Calculated properties

Na3AgGe (space group Cmcm, No. 63)
functional: r2SCAN
mean net atomic charge of Na from Bader analysis: 0.76 e
mean net atomic charge of Ag from Bader analysis: -0.81 e
mean net atomic charge of Ge from Bader analysis: -1.48 e

BaZnCrF7 (space group P21/c)
functional: r2SCAN+U
mean net atomic charge of Ba from Bader analysis: 1.77 e
mean net atomic charge of Zn from Bader analysis: 1.52 e
mean net atomic charge of Cr from Bader analysis: 2.05 e
mean net atomic charge of F from Bader analysis: -0.76 e

V2Ru3Ge (space group Cmmm, No. 65)
functional: r2SCAN
mean net atomic charge of V from Bader analysis: 1.14 e
mean net atomic charge of Ru from Bader analysis: -0.83 e
mean net atomic charge of Ge from Bader analysis: 0.22 e

BaSr12 (space group I4/m, No. 87)
functional: r2SCAN
mean net atomic charge of Ba from Bader analysis: 0.44 e
mean net atomic charge of Sr from Bader analysis: -0.04 e

TlCa2PuCl8 (space group P2/m, No. 10)
functional: r2SCAN+U
mean net atomic charge of Tl from Bader analysis: 0.76 e
mean net atomic charge of Ca from Bader analysis: 1.62 e
mean net atomic charge of Pu from Bader analysis: 2.09 e
mean net atomic charge of Cl from Bader analysis: -0.76 e

Sr4Mn2O7 (space group P21/c, No. 14)
functional: r2SCAN+U
mean net atomic charge of Sr from Bader analysis: 1.57 e
mean net atomic charge of Mn from Bader analysis: 1.68 e
mean net atomic charge of O from Bader analysis: -1.38 e

Ce2CrN3 (space group Immm)
functional: r2SCAN
mean net atomic charge of Ce from Bader analysis: 1.89 e
mean net atomic charge of Cr from Bader analysis: 1.03 e
mean net atomic charge of N from Bader analysis: -1.60 e

Na2PbTcCl8 (space group P2/m, No. 10)
functional: r2SCAN+rVV10
mean net atomic charge of Na from Bader analysis: 0.89 e
mean net atomic charge of Pb from Bader analysis: 1.36 e
mean net atomic charge of Tc from Bader analysis: 1.73 e
mean net atomic charge of Cl from Bader analysis: -0.61 e

C32H20N4 (space group P-1)
functional: r2SCAN+rVV10
mean net atomic charge of C from Bader analysis: 0.12 e
mean net atomic charge of H from Bader analysis: 0.07 e
mean net atomic charge of N from Bader analysis: -1.32 e

IrPtB (space group P21/m, No. 11)
functional: r2SCAN
mean net atomic charge of Ir from Bader analysis: -0.22 e
mean net atomic charge of Pt from Bader analysis: -0.24 e
mean net atomic charge of B from Bader analysis: 0.45 e

La2YMg2 (space group Cmmm)
functional: r2SCAN
mean net atomic charge of La from Bader analysis: 0.26 e
mean net atomic charge of Y from Bader analysis: 0.97 e
mean net atomic charge of Mg from Bader analysis: -0.75 e

CsSn (space group P-43n, No. 218)
functional: r2SCAN
mean net atomic charge of Cs from Bader analysis: 0.70 e
mean net atomic charge of Sn from Bader analysis: -0.70 e

La4Ti9Si4O30 (space group C2/m, No. 12)
functional: r2SCAN+U
mean net atomic charge of La from Bader analysis: 2.24 e
mean net atomic charge of Ti from Bader analysis: 2.26 e
mean net atomic charge of Si from Bader analysis: 3.33 e
mean net atomic charge of O from Bader analysis: -1.42 e

Sc2Ti3Si4 (space group P21/c)
functional: r2SCAN
mean net atomic charge of Sc from Bader analysis: 1.51 e
mean net atomic charge of Ti from Bader analysis: 1.20 e
mean net atomic charge of Si from Bader analysis: -1.65 e

Cs3HgBr6 (space group Cmc21)
functional: r2SCAN+rVV10
mean net atomic charge of Cs from Bader analysis: 0.85 e
mean net atomic charge of Hg from Bader analysis: 0.64 e
mean net atomic charge of Br from Bader analysis: -0.53 e

C14H18CoN12O8 (space group P-1, No. 2)
functional: r2SCAN+rVV10
mean net atomic charge of Co from Bader analysis: 1.45 e
mean net atomic charge of C from Bader analysis: 0.78 e
mean net atomic charge of O from Bader analysis: -1.26 e
mean net atomic charge of N from Bader analysis: -0.70 e
mean net atomic charge of H from Bader analysis: 0.35 e

Zr4N3 (space group I4/mmm, No. 139)
functional: r2SCAN
mean net atomic charge of Zr from Bader analysis: 1.50 e
mean net atomic charge of N from Bader analysis: -2.00 e

HoCo2B2 (space group I4/mmm)
functional: r2SCAN
mean net atomic charge of Ho from Bader analysis: 1.68 e
mean net atomic charge of Co from Bader analysis: -0.22 e
mean net atomic charge of B from Bader analysis: -0.62 e

Zr2PtAl2 (space group P4/mbm, No. 127)
functional: r2SCAN
mean net atomic charge of Zr from Bader analysis: 1.29 e
mean net atomic charge of Pt from Bader analysis: -3.40 e
mean net atomic charge of Al from Bader analysis: 0.41 e

Ba2PCl (space group R-3m)
functional: r2SCAN+rVV10
mean net atomic charge of Ba from Bader analysis: 1.38 e
mean net atomic charge of P from Bader analysis: -1.89 e
mean net atomic charge of Cl from Bader analysis: -0.87 e

InNpBr4 (space group C2/c)
functional: r2SCAN+U
mean net atomic charge of In from Bader analysis: 0.77 e
mean net atomic charge of Np from Bader analysis: 2.00 e
mean net atomic charge of Br from Bader analysis: -0.69 e

ordered YIn0.75Al0.25 (space group P4/mmm, No. 123)
functional: r2SCAN
mean net atomic charge of Y from Bader analysis: 1.38 e
mean net atomic charge of In from Bader analysis: -1.37 e
mean net atomic charge of Al from Bader analysis: -1.41 e

Fr6Te2Se (space group Immm)
functional: r2SCAN+rVV10
mean net atomic charge of Fr from Bader analysis: 0.73 e
mean net atomic charge of Te from Bader analysis: -1.45 e
mean net atomic charge of Se from Bader analysis: -1.48 e

Pd8Cu (space group I4/mmm, No. 139)
functional: r2SCAN
mean net atomic charge of Pd from Bader analysis: -0.04 e
mean net atomic charge of Cu from Bader analysis: 0.31 e

RbFePuS3 (space group P21/m, No. 11)
functional: r2SCAN+rVV10
mean net atomic charge of Rb from Bader analysis: 0.83 e
mean net atomic charge of Fe from Bader analysis: 0.91 e
mean net atomic charge of Pu from Bader analysis: 1.82 e
mean net atomic charge of S from Bader analysis: -1.19 e

Ca2Pd2Bi3 (space group C2/m)
functional: r2SCAN+rVV10
mean net atomic charge of Ca from Bader analysis: 1.39 e
mean net atomic charge of Pd from Bader analysis: -0.90 e
mean net atomic charge of Bi from Bader analysis: -0.32 e

V6MoCr3 (space group P21/m, No. 11)
functional: r2SCAN
mean net atomic charge of V from Bader analysis: 0.38 e
mean net atomic charge of Mo from Bader analysis: -0.93 e
mean net atomic charge of Cr from Bader analysis: -0.45 e

Bi2Sn2Te5 (space group P-3m1)
functional: r2SCAN+rVV10
mean net atomic charge of Bi from Bader analysis: 0.71 e
mean net atomic charge of Sn from Bader analysis: 0.61 e
mean net atomic charge of Te from Bader analysis: -0.53 e

V3Mo2Rh (space group P4/mmm, No. 123)
functional: r2SCAN
mean net atomic charge of V from Bader analysis: 0.81 e
mean net atomic charge of Mo from Bader analysis: -0.61 e
mean net atomic charge of Rh from Bader analysis: -1.19 e

BaNi2Zn9 (space group I41/amd)
functional: r2SCAN
mean net atomic charge of Ba from Bader analysis: 1.16 e
mean net atomic charge of Ni from Bader analysis: -0.46 e
mean net atomic charge of Zn from Bader analysis: -0.03 e

Ca3Pt2Ga9 (space group Immm)
functional: r2SCAN
mean net atomic charge of Ca from Bader analysis: 1.37 e
mean net atomic charge of Pt from Bader analysis: -1.34 e
mean net atomic charge of Ga from Bader analysis: -0.16 e

HfPd2Si2 (space group I4/mmm, No. 139)
functional: r2SCAN
mean net atomic charge of Hf from Bader analysis: 1.75 e
mean net atomic charge of Pd from Bader analysis: -0.82 e
mean net atomic charge of Si from Bader analysis: -0.05 e